Simulation summary

1. Li2Ag3PuO6 (C2/m): r²SCAN lattice vibrational free energy at 50 K 54 meV/atom, lattice vibrational free energy at 100 K 51 meV/atom, lattice vibrational free energy at 200 K 38 meV/atom, lattice vibrational free energy at 298 K 17 meV/atom, lattice vibrational free energy at 600 K -88 meV/atom, lattice vibrational free energy at 1000 K -283 meV/atom
2. Ag2CdSiTe2Se2 (C2): r2SCAN+rVV10 lattice vibrational free energy at 50 K 23 meV/atom, lattice vibrational free energy at 100 K 15 meV/atom, lattice vibrational free energy at 200 K -14 meV/atom, lattice vibrational free energy at 298 K -54 meV/atom, lattice vibrational free energy at 600 K -220 meV/atom, lattice vibrational free energy at 1000 K -499 meV/atom